PBEsol run on orthorhombic TbGeBi [Cmcm] finished: volume = 24.7 Å³ per atom
rVV10 run on rhombohedral ScSnSbTe₄ [R3m], uniaxially strained by -1% along [0001] finished: theoretical band gap = 0.38 eV
SOGGA11 run on Sc2IrNi3 [R-3m] finished: volume = 15.2 Å³ per atom
TM run on Sc3GeSe2 [Immm], +3% uniaxial strain along [100], other dimensions held finished: density of states within about 0.2 eV of the Fermi level = 0.342 states/eV per atom, energy relative to the unstrained cell = 7.590 meV/atom, uniaxial stress, positive in tension = 4.214 GPa
r2SCAN run on orthorhombic Ta₂CSi [Pmc2₁] finished: volume = 14.0 Å³ per atom
SevenNet-l3i5 (machine-learned potential) run on MoRu2Ni [P-6m2] finished: bulk modulus = 244 GPa
SevenNet-l3i5 (machine-learned potential) run on CaRhSi5 [P4/mmm] (remark: without LO-TO splitting) finished: highest zone-center phonon frequency = 346 cm⁻¹
PBEsol+SOC run on tetragonal PrMnSi [P4/nmm], constrained to the PrRhSi lattice finished: net magnetic moment = 1.16 μB per atom
MACE-MPA-0 (machine-learned potential) run on Ba2YAuO6 [Fm-3m] finished: formation energy = -2.18 eV per atom
r2SCAN run on rhombohedral RbNa₂LaI₆ [R3] finished: static dielectric constant = 6.5
r2SCAN run on Al2AsSb [R3m] finished: mean electron effective mass = 0.13 electron masses
PBEsol run on monoclinic Mg₃TaNb₂N₆ [C2/m] finished: density of states within about 0.4 eV of the Fermi level = 0.321 states/eV per atom, energy of mixing from MgTaN2 and MgNbN2 in the R-3m structure = -4.116 meV/atom
PBEsol run on orthorhombic Mg₂ZnCu₂O₅ [Imm2] finished: formation energy = -1.47 eV per atom
PET-OMAD-S (machine-learned potential) run on LaSi4Ge [Cm] finished: bulk modulus = 87 GPa
r2SCAN+SOC run on rhombohedral InGa₄PAs₄ [R3m] finished: volume = 23.3 Å³ per atom
LDA+SOC run on K2CuIrH6 [P-3m1] finished: volume = 12.8 Å³ per atom